{"compound": "tungsten at a Σ3 (112)[1-10] symmetrical tilt grain boundary in face-centered cubic rhodium", "system": "1.41 solute atoms per nm²", "method": "DFT (r2SCAN)", "remark": "this method missed its lab check; the solute's site lies off the boundary plane", "segregation energy at the most stable site, relative to the most stable site in bulk Rh (negative = bound) [eV]": 0.07}